First-principles data

Crystal; Case; Method; Remark; Infrared intensity (per cell, field normal to the surface) [km/mol]
a-SiO2 (4.1 OH/nm²); "band of the O-H stretch of hydrogen-bonded OH bonded to Si (the 2nd highest in wavenumber of 3 such; one mode per cell) at the reacting site after the step O-H* + SiMe3(NMe2) → O-SiMe2(NMe2)* + CH4, 1.5 nm² supercell"; rev-vdW-DF2; "not checked against measurements; one small patch, and a learned potential made the glass; the product may have lower forms"; 0.9
H-capped (001) face of silicon with 2×1 periodicity; "band of the scissor of GeH2 bonded to two Si (one mode per cell) at the reacting site before the step H* + H* → H2(g) (with both atoms from the first of two neighbouring top atoms that aren't dimerised (SiH-H and GeH-H); each site atom also has an outer H), 2.4 nm² supercell"; PBEsol; not checked against measurements; 5.4